First-principles data

r2SCAN+rVV10 gives the reaction [C11H19O2]* + Hf(NMe2)4 → NMe2* + [C11H19O2]Hf(NMe2)3 (Hf(NMe2)4 = tetrakis(dimethylamido)hafnium) at a full inhibitor layer of 2,2,6,6-tetramethyl-3,5-heptanedione (enol) (bound by Hthd + OH* → C11H19O2* + H2O; 1.4 per nm²) on amorphous SiO2 surface with an OH density of 4.1 nm⁻² (1.45 nm² cell) (remark: one patch of a glass that a learned potential made; the reference layer relaxed to a lower form; the slab has a lower form) a dTS(Hf–O), reacting atoms of 3.59 Å, a dTS(N–Si), reacting atoms of 2.69 Å, a dTS(Hf–N), reacting atoms of 2.29 Å and a dTS(O–Si), reacting atoms of 1.66 Å. r2SCAN+rVV10 predicts that the reaction [C5HF6O2]* + HfCl4 → Cl* + [C5HF6O2]HfCl3 at a full inhibitor layer of hexafluoroacetylacetone (enol) (bound by Hhfac + NH2* → C5HO2F6* + NH3; 1.7 per nm²) on a-Si3N4 with 4.3 NH2/nm² and 4.3 NH/nm² (1.16 nm² cell) (remark: one patch of a glass that a learned potential made; the slab has a lower form) has a dTS(Hf–O), reacting atoms of 2.63 Å, a dTS(Cl–Si), reacting atoms of 3.70 Å, a dTS(Hf–Cl), reacting atoms of 2.37 Å and a dTS(O–Si), reacting atoms of 2.69 Å. r2SCAN+rVV10 gives the reaction [C2H3O2]* + HfCl4 → Cl* + [C2H3O2]HfCl3* at a full inhibitor layer of acetic acid (bound by AcOH → C2H3O2* + ½ H2; 7.2 per nm²) on bare Pt(111) surface (1.67 nm² cell) (remark: an inhibitor lifts off the surface, over an unknown barrier; an unconfirmed saddle; includes a rearrangement of the surface) a dTS(Hf–O), reacting atoms of 2.09 Å, a dTS(Hf–Cl), reacting atoms of 3.53 Å and a dTS(Cl–Pt), reacting atoms of 2.95 Å. r2SCAN+rVV10 gives the reaction Hf(OtBu)4 → Hf(OtBu)3* + OtBu* (Hf(OtBu)4 = tetrakis(tert-butoxo)hafnium) at a full inhibitor layer of trimethoxy(propyl)silane (bound by Si(nPr)(OMe)3 → SiC6H15O3* + ½ H2; 1.9 per nm²), less one molecule per cell, on bare Ru(0001) surface (1.57 nm² cell) a dTS(Hf–O), reacting atoms of 3.44 Å, a dTS(Hf–Ru), reacting atoms of 2.97 Å and a dTS(O–Ru), reacting atoms of 2.05 Å. r2SCAN+rVV10 gives the reaction Hf(OiPr)4 → Hf(OiPr)3* + OiPr* (Hf(OiPr)4 = tetraisopropoxohafnium) at a full inhibitor layer of butanethiol (bound by BuSH → C4H9* + S* + ½ H2; 2.7 per nm²), less one molecule per cell, on bare W(110) (1.48 nm² cell) (remark: an unconfirmed saddle; the inhibitors move aside, over an unknown barrier) a dTS(Hf–O), reacting atoms of 2.94 Å, a dTS(Hf–W), reacting atoms of 3.03 Å and a dTS(O–W), reacting atoms of 1.97 Å. r2SCAN+rVV10 predicts that the reaction [C2H5O]* + Hf(NMe2)4 → NMe2* + [C2H5O]Hf(NMe2)3 (Hf(NMe2)4 = tetrakis(dimethylamido)hafnium) at a full inhibitor layer of ethanol (bound by EtOH → C2H5O* + ½ H2; 5.4 per nm²), less one molecule per cell, on bare Co(0001) surface (1.47 nm² cell) (remark: an unconfirmed saddle; the reference layer relaxed to a lower form) has a dTS(Hf–O), reacting atoms of 3.28 Å, a dTS(Hf–N), reacting atoms of 2.17 Å, a dTS(N–Co), reacting atoms of 2.49 Å and a dTS(O–Co), reacting atoms of 3.02 Å. r2SCAN+rVV10 predicts that the reaction [C5H7O2]* + Hf(NMe2)4 → NMe2* + [C5H7O2]Hf(NMe2)3* (Hf(NMe2)4 = tetrakis(dimethylamido)hafnium) at a full inhibitor layer of acetylacetone (enol) (bound by Hacac → C5H7O2* + ½ H2; 2.7 per nm²) on bare Cu(111) surface (1.48 nm² cell) (remark: an unconfirmed saddle) has a dTS(Hf–O), reacting atoms of 2.15 Å, a dTS(Hf–N), reacting atoms of 3.06 Å and a dTS(N–Cu), reacting atoms of 2.02 Å. r2SCAN+rVV10 gives the reaction [C2H5O]* + Hf(NMe2)4 → NMe2* + [C2H5O]Hf(NMe2)3 (Hf(NMe2)4 = tetrakis(dimethylamido)hafnium) at a full inhibitor layer of ethanol (bound by EtOH → C2H5O* + ½ H2; 5.9 per nm²), less one molecule per cell, on bare Mo(110) surface (1.54 nm² cell) (remark: the reference layer relaxed to a lower form) a dTS(Hf–O), reacting atoms of 2.10 Å, a dTS(Hf–N), reacting atoms of 2.72 Å, a dTS(N–Mo), reacting atoms of 2.53 Å and a dTS(O–Mo), reacting atoms of 2.28 Å.